Fe2CoNiB4 [Pm, monoclinic]
functional: SevenNet-l3i5 (machine-learned potential)
bulk modulus: 231 GPa

Bi2OS2 [P4/nmm], sheet, 2 layers
functional: optB86b-vdW
remark: doubtful: the k-points may have missed a band edge, or a crossing of bands
electron affinity: 4.48 eV